Relaxed structures from a DFT study of a Si vacancy near the interface of Hf0.5Zr0.5O2/SiO2 on Si(001)

They can include metastable forms and reference structures, such as a clean host or a free molecule. Learned potentials proposed many of the starting structures, and made any amorphous part.

A periodic cell (H4Hf17O130Si121Zr16), relaxed in r2SCAN:
288
Lattice="10.8885 0 0 0 10.8885 0 1.0861 -0.355 38.0228" pbc="T T T"
O 2.838 2.7 0.137
O 8.299 8.082 0.197
Si 4.014 3.829 0.288
Si 9.44 9.24 0.265
Si 1.574 1.704 0.406
Si 1.984 7.02 0.378
Si 4.085 9.36 0.421
Si 7.181 6.94 0.491
Si 7.489 1.768 0.566
Si 9.159 3.544 0.602
Si 0.217 8.113 1.54
Si 2.801 0.021 1.609
Si 5.651 2.747 1.65
Si 8.456 -0.015 1.712
Si 3.001 5.428 1.721
Si 5.61 8.157 1.741
Si 0.078 2.725 1.846
Si 8.279 5.347 1.792
Si 4.247 1.345 2.97
Si 9.754 6.754 2.988
Si 1.505 9.495 2.995
Si 7.009 9.534 3.044
Si 1.532 4.119 3.067
Si 4.318 6.766 3.128
Si 9.76 1.255 3.189
Si 6.901 4.064 3.162
Si 5.599 -0.013 4.375
Si 2.9 2.698 4.371
Si 8.322 2.658 4.438
Si 0.174 5.445 4.431
Si 2.882 8.147 4.382
Si 8.373 8.12 4.364
Si 5.613 5.424 4.538
Si 0.227 10.793 4.492
Si 1.584 1.327 5.783
Si 6.953 1.312 5.78
Si 4.214 4.037 5.806
Si 9.699 4.045 5.774
Si 1.526 6.799 5.769
Si 7.026 6.795 5.807
Si 9.705 9.443 5.791
Si 4.253 9.506 5.754
Si 5.6 2.673 7.133
Si 11.078 2.679 7.121
Si 2.853 5.427 7.129
Si 5.619 8.154 7.13
Si 8.327 10.819 7.109
Si 2.919 -0.034 7.161
Si 8.352 5.397 7.165
Si 11.063 8.107 7.165
Si 9.702 1.291 8.445
Si 4.286 1.319 8.529
Si 6.943 4.034 8.494
Si 1.52 4.061 8.503
Si 9.716 6.745 8.537
Si 4.221 6.789 8.468
Si 1.54 9.473 8.508
Si 6.986 9.491 8.514
Si 11.03 -0.08 9.833
Si 8.323 2.626 9.789
Si 2.924 2.723 9.835
Si 5.542 5.413 9.814
Si 5.65 -0.039 9.893
Si 11.062 5.392 9.909
Si 2.905 8.136 9.895
Si 8.33 8.1 9.87
Si 1.557 1.304 11.083
Si 9.624 3.986 11.161
Si 6.902 6.736 11.174
Si 7.017 1.322 11.261
Si 4.245 4.085 11.273
Si 1.551 6.762 11.27
Si 4.322 9.473 11.262
Si 9.672 9.462 11.251
Si 11.036 2.59 12.403
Si 2.977 0.075 12.464
Si 5.831 2.894 12.548
Si 8.063 5.187 12.457
Si 11.011 8.077 12.596
Si 8.303 -0.112 12.665
Si 2.904 5.447 12.707
Si 5.664 8.072 12.672
Si 1.349 4.004 13.781
Si 9.497 6.668 13.843
Si 1.597 9.555 13.771
Si 4.349 1.446 13.929
Si 9.652 1.366 13.884
Si 4.396 6.694 14.146
Si 6.975 9.448 14.149
O 8.535 2.539 14.301
Si 2.59 2.551 15.089
Si 10.504 4.983 15.06
Si 0.495 0.208 15.212
Si 3.296 8.701 15.224
Si 5.068 10.424 15.198
Si 8.333 3.8 15.347
Si 6.255 5.486 15.451
Si 8.224 7.844 15.489
O 1.612 1.34 15.603
O 7.025 6.836 15.961
H 11.187 5.586 16.219
O 2.987 3.387 16.431
H 5.361 -0.104 16.617
O 11.21 10.268 16.623
O 8.004 2.937 16.692
O 2.514 8.662 16.701
O 5.448 4.979 16.776
O 9.006 8.128 16.921
Si 1.321 9.379 17.565
Si 2.58 3.437 17.994
O 9.986 5.954 18.11
O 1.073 4.052 18.163
Si 9.809 7.566 18.229
Si 7.902 2.869 18.292
Si 5.347 4.618 18.335
O 11.273 8.257 18.264
O 2.674 1.944 18.581
O 6.454 3.486 18.69
O 3.795 4.283 18.683
O 2.024 10.284 18.708
O 9.317 3.524 18.8
Si 10.563 4.6 18.81
O 7.735 1.379 18.857
O 5.854 5.776 19.359
Si 2.086 0.79 19.534
O 9.017 7.863 19.645
O 11.455 1.266 19.888
O 6.689 10.117 19.97
Si 7.589 0.565 20.248
O 10.871 4.938 20.346
O 9.15 0.238 20.595
Si 6.392 5.312 20.839
O 2.954 0.643 20.883
Si 10.429 1.063 21.096
O 7.857 4.685 21.088
Si 9.229 8.092 21.247
Hf 6.024 8.869 21.322
O 5.327 4.242 21.478
O 7.056 1.315 21.576
O 6.391 6.767 21.573
O 10.433 9.025 21.59
O 3.297 5.817 21.717
O 10.083 2.472 21.897
Zr 9.747 4.537 21.87
O 4.178 8.3 21.955
O 9.362 6.691 22.112
O 7.891 8.685 22.066
O 2.887 3.204 22.189
Si 3.929 4.421 22.237
O 1.584 7.731 22.209
O 11.125 0.355 22.381
Si 3.054 7.236 22.432
O 5.439 10.345 22.581
Hf 3.167 1.103 22.793
O 11.336 4.856 23.202
Zr 0.727 9.281 23.164
O 2.62 10.029 23.315
Zr 7.625 6.72 23.387
Hf 6.617 0.938 23.503
O 4.92 1.997 23.584
O 1.639 1.884 23.792
O 3.882 4.638 23.9
O 6.503 5.079 23.864
Hf 10.477 1.608 23.983
O 8.448 2.037 23.988
O 8.899 4.938 23.964
O 3.379 7.245 24.103
O 5.913 7.68 24.128
Hf 1.888 3.889 24.229
Zr 4.478 9.266 24.163
O 11.517 7.883 24.739
O 10.651 -0.199 24.79
Zr 10.472 6.078 24.803
O 8.773 7.522 24.858
O 6.301 10.232 24.881
Hf 5.072 5.984 25.036
O 3.753 0.378 25.115
Zr 7.549 3.671 25.066
O 11.016 3.13 25.308
O 6.616 1.744 25.541
O 1.433 5.524 25.53
Zr 4.572 2.258 25.767
O 2.735 3.067 25.964
O 5.622 4.079 25.978
Hf 2.194 7.368 26.076
O 3.749 8.818 26.088
O 6.745 6.317 26.372
O 3.808 6.088 26.575
O 8.662 9.786 26.586
O 9.812 6.027 26.677
Zr 6.863 -0.205 26.776
Hf 10.564 10.481 26.84
O 1.489 0.828 26.914
Hf 8.332 7.626 26.856
O 1.302 9.164 26.937
O 8.027 3.784 26.973
Zr 3.06 10.52 26.975
O 9.959 1.507 27.107
Hf 0.948 2.764 27.208
O 4.755 0.928 27.394
O 6.538 8.847 27.612
Zr 6.521 4.96 27.948
O 1.926 6.914 28.114
O 9.982 7.952 28.123
O 7.311 1.171 28.222
O 10.414 3.954 28.272
O 2.257 3.795 28.396
Hf 8.904 2.537 28.46
O 4.921 3.689 28.491
Zr 3.381 5.5 28.563
O 8.044 6.207 28.622
Hf 9.973 5.887 28.838
O 5.234 6.438 28.923
O 10.63 10.368 28.93
O 2.797 9.74 28.962
Zr 0.845 8.542 29.063
Zr 5.63 1.908 29.259
O 0.918 1.895 29.425
O 7.309 3.488 29.473
Hf 5.79 8.368 29.45
O 5.437 10.505 29.721
O 3.743 1.526 29.946
O 11.096 6.947 30.209
Hf 2.362 2.977 30.277
O 9.262 1.898 30.354
O 7.392 8.218 30.448
O 2.929 5.112 30.456
Hf 3.638 10.391 30.6
Zr 10.896 0.512 30.668
O 9.55 4.699 30.811
O 4.439 8.499 30.974
O 0.903 9.383 30.984
O 5.843 2.536 31.325
Zr 7.923 3.267 31.489
O 1.984 0.882 31.674
O 1.048 3.703 31.719
Si 10.578 4.525 32.035
Si 7.715 8.427 32.016
O 7.077 4.977 32.147
O 3.493 3.372 32.157
Hf 11.166 7.881 32.229
O 2.399 7.234 32.336
O 9.175 7.869 32.285
O 9.885 0.133 32.386
O 7.468 9.979 32.372
Si 4.834 2.613 32.602
Zr 2.517 5.194 32.552
O 7.793 1.725 32.726
O 11.223 5.831 32.718
O 6.509 7.625 32.85
O 3.218 9.853 32.776
Si 8.403 0.264 33.011
O 4.283 1.123 32.978
O 4.735 5.971 33.036
Hf 4.062 7.973 33.035
Si 2.763 0.492 33.07
O 9.762 3.607 33.141
Si 6.381 5.972 33.177
O 5.434 3.337 33.936
O 11.193 8.732 34.022
O 1.926 0.789 34.383
O 2.438 5.218 34.513
O 8.24 0.066 34.629
O 7.187 5.847 34.589
Si 9.979 3.443 34.802
O 3.416 7.636 34.899
O 11.505 2.89 35.144
O 8.788 2.509 35.331
O 9.255 7.467 35.329
O 3.478 2.549 35.411
O 9.635 4.914 35.364
Si 10.749 8.146 35.449
Si 1.949 1.959 35.516
Si 5.104 2.809 35.459
Si 2.445 6.476 35.531
Si 7.801 1.248 35.639
O 6.19 1.583 35.604
Si 8.483 6.061 35.555
O 11.824 6.996 35.822
O 5.425 3.807 36.711
O 10.788 9.223 36.696
O 1.852 1.26 36.977
O 2.865 5.884 36.987
O 8.144 0.778 37.136
O 7.854 5.981 37.051
H 5.823 9.575 37.234
H 10.728 3.61 37.294
O 4.085 7.872 37.972

A periodic cell (H4Hf17O130Si121Zr16, charge +1, net moment 1 μB), relaxed in r2SCAN:
288
Lattice="10.8885 0 0 0 10.8885 0 1.0861 -0.355 38.0228" pbc="T T T"
O 2.849 2.694 0.183
O 8.317 8.073 0.247
Si 4.028 3.82 0.299
Si 9.457 9.232 0.277
Si 1.58 1.699 0.421
Si 2.004 7.019 0.378
Si 7.196 6.927 0.513
Si 4.105 9.362 0.456
Si 7.504 1.765 0.573
Si 9.175 3.545 0.628
Si 2.812 0.02 1.648
Si 0.238 8.107 1.563
Si 5.667 2.74 1.676
Si 3.018 5.427 1.736
Si 8.471 10.871 1.731
Si 8.295 5.339 1.838
Si 5.627 8.151 1.775
Si 0.09 2.72 1.877
Si 4.265 1.341 3.007
Si 9.781 6.756 3.025
Si 1.52 9.488 3.032
Si 1.55 4.12 3.089
Si 7.028 9.533 3.073
Si 9.768 1.251 3.22
Si 6.911 4.047 3.201
Si 4.327 6.76 3.158
Si 5.619 -0.02 4.421
Si 2.916 2.703 4.407
Si 2.899 8.144 4.432
Si 8.395 8.124 4.403
Si 8.332 2.643 4.494
Si 0.207 5.447 4.476
Si 0.236 10.79 4.529
Si 5.625 5.421 4.574
Si 1.594 1.331 5.813
Si 4.23 4.035 5.849
Si 9.715 4.053 5.805
Si 1.556 6.799 5.839
Si 7.046 6.791 5.838
Si 9.724 9.446 5.844
Si 4.279 9.496 5.806
Si 6.969 1.285 5.851
Si 2.934 -0.024 7.195
Si 5.615 2.677 7.183
Si 11.082 2.689 7.162
Si 2.899 5.43 7.211
Si 8.379 5.406 7.209
Si 5.658 8.139 7.191
Si 11.07 8.11 7.229
Si 8.341 10.785 7.211
Si 9.722 1.307 8.505
Si 6.978 4.041 8.534
Si 1.525 4.059 8.545
Si 1.56 9.489 8.541
Si 4.298 1.322 8.567
Si 4.307 6.771 8.564
Si 9.714 6.753 8.615
Si 7.023 9.409 8.638
Si 11.036 -0.066 9.883
Si 5.682 -0.039 9.919
Si 2.914 2.727 9.88
Si 8.316 2.651 9.882
Si 2.943 8.148 9.908
Si 5.657 5.385 9.953
Si 11.062 5.41 9.981
Si 8.342 7.99 10.1
Si 1.55 1.322 11.132
Si 9.679 3.961 11.225
Si 7.001 1.32 11.316
Si 4.27 4.058 11.287
Si 1.577 6.806 11.275
Si 4.354 9.484 11.255
Si 9.682 9.509 11.327
Si 6.987 6.523 11.557
Si 3.025 0.103 12.495
Si 11.045 2.616 12.534
Si 5.726 2.794 12.647
Si 2.975 5.507 12.642
Si 11.144 8.219 12.619
Si 8.316 -0.036 12.748
Si 5.673 8.13 12.744
Si 7.197 4.477 13.521
Si 1.527 4.05 13.729
Si 1.678 9.652 13.803
Si 9.724 1.347 14.026
Si 4.345 1.382 13.996
Si 9.778 6.945 13.985
Si 4.216 6.915 14.141
Si 6.983 9.503 14.202
Si 10.954 5.255 15.049
Si 2.633 2.55 15.096
Si 8.679 3.193 15.069
Si 0.545 0.222 15.234
Si 5.956 5.77 15.249
Si 3.269 8.804 15.297
Si 5.103 10.439 15.309
Si 8.247 7.917 15.509
O 1.585 1.414 15.631
O 9.847 4.181 15.653
O 7.075 6.817 15.793
H 0.85 5.905 16.125
O 7.836 2.639 16.352
O 3.052 3.39 16.408
O 5.379 5.104 16.609
O 11.196 10.281 16.619
H 5.4 -0.045 16.711
O 2.484 8.679 16.749
O 8.916 8.18 16.981
Si 1.286 9.407 17.604
Si 7.805 2.768 17.988
Si 2.565 3.476 17.953
O 1.031 4.043 18.009
O 10.006 5.975 17.954
Si 5.324 4.651 18.164
Si 9.782 7.559 18.227
O 6.367 3.432 18.318
O 11.227 8.291 18.279
O 9.202 3.512 18.399
O 2.677 2.006 18.59
O 3.772 4.38 18.585
Si 10.465 4.544 18.599
O 1.996 10.342 18.704
O 7.658 1.365 18.754
O 5.926 5.708 19.238
Si 2.079 0.848 19.539
O 8.993 7.787 19.641
O 11.451 1.327 19.883
O 6.681 10.103 19.922
Si 7.565 0.571 20.173
O 10.706 4.778 20.166
O 9.142 0.268 20.476
Si 6.393 5.291 20.757
O 2.955 0.66 20.868
O 7.844 4.639 21.012
Si 10.397 1.073 21.062
Si 9.213 8.067 21.234
Hf 6.017 8.864 21.289
O 5.303 4.245 21.393
O 7.049 1.299 21.52
O 6.389 6.748 21.484
O 10.411 9.015 21.547
O 3.277 5.816 21.672
Zr 9.728 4.523 21.816
O 10.039 2.465 21.879
O 4.17 8.292 21.91
O 7.877 8.665 22.044
O 9.355 6.664 22.087
O 2.882 3.202 22.156
Si 3.921 4.424 22.19
O 1.572 7.735 22.161
O 11.068 0.342 22.345
Si 3.041 7.235 22.392
O 5.429 10.339 22.545
Hf 3.166 1.105 22.784
O 11.322 4.847 23.138
Zr 0.711 9.278 23.128
O 2.604 10.026 23.277
Zr 7.6 6.7 23.352
Hf 6.607 0.932 23.463
O 4.919 2.001 23.555
O 1.615 1.88 23.741
O 6.48 5.065 23.825
O 3.873 4.643 23.852
O 8.877 4.916 23.93
Hf 10.456 1.602 23.958
O 8.427 2.019 23.962
O 3.362 7.245 24.063
O 5.896 7.666 24.078
Zr 4.463 9.261 24.128
Hf 1.876 3.887 24.181
O 11.495 7.878 24.696
O 10.652 -0.201 24.767
Zr 10.45 6.065 24.759
O 8.75 7.502 24.819
O 6.284 10.227 24.849
Zr 7.53 3.66 25.04
Hf 5.053 5.975 25.006
O 3.736 0.381 25.077
O 11.005 3.132 25.272
O 6.6 1.734 25.516
O 1.418 5.521 25.476
Zr 4.562 2.25 25.752
O 2.721 3.067 25.918
O 5.604 4.075 25.947
Hf 2.172 7.362 26.041
O 3.732 8.812 26.048
O 6.73 6.311 26.341
O 3.786 6.084 26.543
O 9.806 6.026 26.642
O 8.656 9.777 26.551
Zr 6.857 -0.211 26.745
Hf 8.324 7.616 26.824
Hf 10.555 10.479 26.816
O 1.485 0.828 26.897
O 8.011 3.775 26.947
O 1.289 9.158 26.909
Zr 3.049 10.51 26.948
O 9.953 1.507 27.082
Hf 0.94 2.765 27.173
O 4.74 0.915 27.371
O 6.535 8.844 27.593
Zr 6.51 4.955 27.924
O 1.9 6.9 28.081
O 9.972 7.945 28.098
O 7.301 1.165 28.196
O 10.405 3.951 28.248
Hf 8.894 2.532 28.439
O 2.255 3.785 28.369
O 4.917 3.676 28.467
Zr 3.366 5.5 28.537
O 8.038 6.199 28.593
Hf 9.969 5.887 28.811
O 5.222 6.436 28.895
O 2.793 9.727 28.933
O 10.626 10.363 28.91
Zr 0.835 8.538 29.04
Zr 5.625 1.898 29.245
O 0.912 1.894 29.42
Hf 5.789 8.365 29.434
O 7.304 3.484 29.458
O 5.425 10.497 29.706
O 3.738 1.519 29.937
O 11.083 6.95 30.193
O 9.251 1.886 30.334
Hf 2.361 2.976 30.259
O 2.917 5.113 30.434
O 7.386 8.215 30.443
Hf 3.622 10.381 30.58
Zr 10.892 0.509 30.651
O 9.553 4.685 30.807
O 4.437 8.494 30.962
O 0.913 9.381 30.965
O 5.849 2.524 31.319
Zr 7.925 3.261 31.474
O 1.983 0.879 31.672
O 1.057 3.702 31.714
Si 10.584 4.521 32.03
Si 7.717 8.429 32.009
O 3.506 3.38 32.14
O 7.09 4.966 32.165
Hf 11.169 7.881 32.214
O 2.405 7.234 32.33
O 9.18 7.875 32.279
O 9.892 0.13 32.378
O 7.471 9.981 32.373
Zr 2.524 5.194 32.538
Si 4.839 2.613 32.596
O 7.807 1.73 32.73
O 11.229 5.833 32.705
O 3.224 9.853 32.769
O 6.519 7.622 32.851
Si 8.412 0.264 33.006
O 4.28 1.132 32.99
O 4.744 5.971 33.037
Hf 4.07 7.974 33.021
Si 2.765 0.491 33.065
O 9.784 3.606 33.15
Si 6.39 5.971 33.184
O 5.434 3.334 33.94
O 11.198 8.715 34.024
O 1.938 0.787 34.39
O 2.443 5.218 34.508
O 8.257 0.067 34.631
O 7.19 5.852 34.606
Si 9.995 3.442 34.805
O 3.425 7.638 34.896
O 11.516 2.886 35.172
O 8.806 2.508 35.347
O 3.49 2.542 35.441
O 9.644 4.909 35.379
O 9.264 7.463 35.357
Si 1.961 1.952 35.525
Si 5.115 2.801 35.46
Si 2.459 6.476 35.522
Si 10.761 8.135 35.453
Si 7.818 1.248 35.639
O 6.207 1.582 35.613
Si 8.492 6.054 35.566
O 11.84 6.993 35.841
O 5.436 3.791 36.728
O 10.797 9.209 36.713
O 1.865 1.255 36.996
O 2.89 5.893 36.988
O 8.156 0.782 37.147
O 7.875 5.971 37.076
H 10.753 3.63 37.33
H 5.85 9.59 37.281
O 4.106 7.878 38.003

A periodic cell (H4Hf17O130Si121Zr16, charge +1, net moment 1 μB), relaxed in r2SCAN:
288
Lattice="10.8885 0 0 0 10.8885 0 1.0861 -0.355 38.0228" pbc="T T T"
O 2.779 2.742 0.169
O 8.238 8.13 0.222
Si 3.968 3.856 0.296
Si 9.398 9.269 0.268
Si 1.52 1.737 0.418
Si 1.937 7.05 0.383
Si 4.023 9.405 0.441
Si 7.135 6.971 0.499
Si 7.442 1.803 0.575
Si 9.101 3.59 0.622
Si 2.74 0.062 1.64
Si 0.163 8.141 1.557
Si 8.408 0.022 1.722
Si 5.595 2.775 1.667
Si 2.955 5.465 1.732
Si 5.553 8.194 1.747
Si 8.222 5.39 1.827
Si 10.909 2.764 1.858
Si 4.18 1.389 3.002
Si 9.696 6.805 3.024
Si 1.437 9.537 3.019
Si 1.472 4.167 3.078
Si 4.254 6.814 3.143
Si 6.947 9.58 3.054
Si 9.693 1.304 3.207
Si 6.828 4.106 3.183
Si 5.536 0.03 4.4
Si 2.825 2.751 4.399
Si 2.817 8.193 4.406
Si 8.306 8.178 4.392
Si 8.254 2.709 4.46
Si 11.013 5.492 4.461
Si 0.153 10.842 4.516
Si 5.537 5.473 4.561
Si 1.488 1.392 5.812
Si 6.88 1.368 5.805
Si 4.127 4.098 5.837
Si 9.629 4.103 5.796
Si 6.954 6.845 5.826
Si 1.467 6.854 5.811
Si 4.185 9.55 5.782
Si 9.629 9.51 5.831
Si 2.836 0.03 7.164
Si 8.248 0.003 7.159
Si 5.534 2.75 7.151
Si 10.972 2.739 7.173
Si 2.776 5.478 7.194
Si 8.292 5.463 7.189
Si 5.551 8.192 7.165
Si 10.982 8.159 7.196
Si 4.198 1.396 8.514
Si 9.575 1.388 8.536
Si 6.891 4.105 8.521
Si 4.186 6.813 8.53
Si 1.455 9.548 8.513
Si 6.923 9.532 8.546
Si 1.387 4.138 8.564
Si 9.631 6.811 8.591
Si 2.837 2.796 9.826
Si 5.561 0.032 9.856
Si 10.928 -0.014 9.853
Si 8.189 2.74 9.928
Si 5.57 5.472 9.902
Si 2.824 8.192 9.868
Si 8.258 8.162 9.949
Si 10.896 5.441 10.021
Si 1.435 1.408 11.059
Si 4.236 9.555 11.19
Si 6.816 1.389 11.319
Si 4.205 4.117 11.252
Si 6.897 6.807 11.339
Si 1.451 6.865 11.254
Si 9.586 9.559 11.321
Si 9.396 4.117 11.402
Si 2.828 0.079 12.37
Si 10.948 2.691 12.419
Si 2.918 5.572 12.56
Si 5.583 8.253 12.647
Si 8.121 -0.017 12.689
Si 5.398 2.682 12.687
Si 10.983 8.192 12.662
Si 7.984 5.446 12.956
Si 1.455 4.126 13.618
Si 9.728 1.212 13.812
Si 1.688 9.546 13.778
Si 4.014 1.252 14.002
Si 9.633 6.804 14.018
Si 4.261 6.877 14.033
Si 6.917 9.525 14.217
Si 6.122 5.784 15.041
Si 0.48 0.094 15.129
Si 2.358 2.585 15.055
Si 11.04 5.292 15.111
Si 3.295 8.696 15.268
Si 5 10.414 15.302
Si 8.262 7.936 15.546
O 0.889 1.756 15.649
Si 10.003 2.458 15.683
O 7.033 6.889 15.822
O 10.218 4.043 15.885
H 1.051 5.981 16.066
O 5.512 4.974 16.32
O 2.935 3.307 16.36
O 11.291 10.281 16.598
H 5.242 -0.011 16.698
O 2.488 8.581 16.713
O 9.098 1.896 16.891
O 8.965 8.136 17.018
O 7.05 3.477 17.567
Si 1.362 9.383 17.589
Si 5.765 4.446 17.846
Si 2.818 3.397 17.971
O 10.237 5.983 18.006
Si 8.345 2.681 18.13
O 1.395 4.164 18.26
Si 9.865 7.55 18.257
O 11.265 8.354 18.326
O 4.271 4.017 18.369
O 2.809 1.919 18.583
O 9.581 3.556 18.729
O 2.128 10.303 18.663
Si 10.803 4.661 18.793
O 7.638 1.648 19.122
O 6.273 5.398 19.063
Si 2.208 0.778 19.553
O 9.059 7.739 19.662
O 0.694 1.267 19.891
O 6.758 10.145 19.99
Si 7.668 0.574 20.329
O 10.972 5.011 20.339
O 9.262 0.244 20.446
Si 6.503 5.218 20.676
O 3.072 0.584 20.886
Si 10.514 1.039 21.066
O 7.939 4.599 21.079
O 5.363 4.235 21.328
O 6.44 6.717 21.318
Si 9.277 8.029 21.253
Hf 6.067 8.847 21.309
O 10.452 9.001 21.573
O 7.23 1.203 21.731
O 3.326 5.778 21.656
Zr 9.833 4.499 21.839
O 10.141 2.439 21.864
O 4.218 8.258 21.885
O 2.989 3.142 22.129
O 9.432 6.638 22.116
O 7.923 8.606 22.052
Si 3.996 4.39 22.163
O 1.625 7.71 22.156
O 11.16 0.313 22.359
Si 3.093 7.199 22.378
O 5.467 10.311 22.6
Hf 3.265 1.072 22.812
Zr 0.773 9.243 23.143
O 11.4 4.809 23.179
Zr 7.65 6.643 23.309
O 2.665 9.99 23.3
Hf 6.668 0.85 23.605
O 5.004 1.971 23.617
O 1.701 1.858 23.75
O 3.936 4.614 23.828
O 6.539 5.025 23.81
O 8.947 4.862 23.918
Hf 10.533 1.572 23.971
O 8.509 1.979 24.038
O 5.939 7.614 24.006
O 3.408 7.21 24.054
Zr 4.501 9.212 24.146
Hf 1.956 3.855 24.21
O 11.54 7.839 24.702
O 10.706 -0.232 24.777
Zr 10.495 6.029 24.769
O 8.764 7.436 24.806
O 6.313 10.138 24.93
Zr 7.595 3.622 25.038
Hf 5.106 5.939 24.991
O 3.788 0.355 25.1
O 11.074 3.087 25.288
O 1.463 5.483 25.505
O 6.666 1.675 25.595
Zr 4.62 2.219 25.818
O 2.784 3.039 25.946
O 5.664 4.042 25.922
Hf 2.216 7.322 26.053
O 3.771 8.768 26.062
O 6.752 6.287 26.337
O 3.836 6.041 26.535
O 9.84 5.992 26.644
O 8.69 9.737 26.565
Hf 8.355 7.576 26.823
Hf 10.586 10.45 26.829
Zr 6.887 10.627 26.822
O 1.522 0.795 26.905
O 1.321 9.123 26.915
O 8.055 3.749 26.95
Zr 3.079 10.47 26.956
O 9.988 1.477 27.104
Hf 0.974 2.728 27.196
O 4.784 0.848 27.406
O 6.577 8.783 27.629
Zr 6.539 4.918 27.908
O 1.952 6.874 28.091
O 10.007 7.908 28.101
O 7.347 1.12 28.253
O 10.441 3.926 28.259
O 4.956 3.601 28.404
O 2.289 3.745 28.386
Hf 8.927 2.509 28.456
Zr 3.395 5.459 28.538
O 8.062 6.171 28.581
Hf 9.992 5.859 28.824
O 5.252 6.377 28.907
O 2.815 9.702 28.944
O 10.649 10.332 28.917
Zr 0.863 8.509 29.051
Zr 5.656 1.865 29.267
O 0.933 1.861 29.419
O 7.324 3.462 29.461
Hf 5.804 8.309 29.457
O 5.455 10.456 29.723
O 3.765 1.494 29.95
O 11.113 6.922 30.198
Hf 2.374 2.942 30.28
O 9.284 1.883 30.351
O 2.956 5.076 30.438
O 7.401 8.17 30.461
Hf 3.65 10.354 30.588
Zr 10.907 0.484 30.663
O 9.557 4.686 30.797
O 4.442 8.458 30.968
O 0.921 9.36 30.974
O 5.847 2.532 31.324
Zr 7.932 3.256 31.482
O 1.993 0.868 31.672
O 1.054 3.693 31.706
Si 10.585 4.515 32.023
Si 7.724 8.402 32.026
O 3.492 3.351 32.163
O 7.088 4.961 32.156
Hf 11.175 7.867 32.228
O 2.406 7.219 32.334
O 9.186 7.845 32.292
O 9.894 0.114 32.384
O 7.481 9.957 32.376
Zr 2.525 5.18 32.544
Si 4.84 2.603 32.605
O 7.801 1.708 32.712
O 11.232 5.818 32.71
O 3.234 9.841 32.768
O 6.515 7.607 32.863
Si 8.411 0.249 33.009
O 4.294 1.115 32.993
O 4.738 5.954 33.036
Hf 4.071 7.958 33.035
Si 2.775 0.48 33.068
O 9.765 3.604 33.134
Si 6.384 5.953 33.184
O 5.428 3.338 33.941
O 11.191 8.723 34.022
O 1.933 0.781 34.381
O 2.433 5.217 34.511
O 8.237 0.069 34.633
O 7.18 5.832 34.603
Si 9.974 3.444 34.794
O 3.414 7.631 34.899
O 11.495 2.885 35.146
O 8.777 2.515 35.324
O 9.247 7.465 35.34
O 3.468 2.544 35.423
O 9.631 4.913 35.365
Si 10.74 8.145 35.45
Si 1.939 1.954 35.512
Si 5.092 2.81 35.462
Si 2.437 6.476 35.527
Si 7.792 1.256 35.635
O 6.181 1.588 35.609
Si 8.478 6.057 35.562
O 11.818 7 35.829
O 5.399 3.808 36.723
O 10.767 9.225 36.701
O 1.824 1.269 36.983
O 2.851 5.901 36.996
O 8.126 0.805 37.144
O 7.849 5.985 37.063
H 10.671 3.665 37.316
H 5.757 9.633 37.259
O 4.018 7.923 37.992
